First-principles data

* AgCl [P63mc]: GGA-PBEsol E − E$_{rocksalt}$ 50.63 meV per atom
* WC-type NbN [P-6m2]: GGA-PBEsol (remark: doubtful: it includes the strain energy of another functional's geometry) E − E$_{rocksalt}$ -167.0 meV per atom
* PbSe [P63/mmc]: PET-OMat-S (machine-learned potential) (remark: doubtful: it includes the strain energy of another functional's geometry) E − E$_{rocksalt}$ 70.27 meV per atom
* germanium telluride (GeTe) [No. 194]: GGA-PBEsol (remark: doubtful: it includes the strain energy of another functional's geometry) E − E$_{rocksalt}$ 61.73 meV per atom
* SOD-magnesium oxide: SevenNet-l3i5 (machine-learned potential) E − E$_{rocksalt}$ 129.8 meV per atom
* zincblende hafnium nitride: GGA-PBEsol (remark: doubtful: it includes the strain energy of another functional's geometry) E − E$_{rocksalt}$ 347.8 meV per atom
* zinc-blende LiF [F-43m]: r²SCAN E − E$_{rocksalt}$ 48.56 meV per atom
* LuS [P63/mmc]: GGA-PBE (remark: doubtful: it includes the strain energy of another functional's geometry) E − E$_{rocksalt}$ 81.11 meV per atom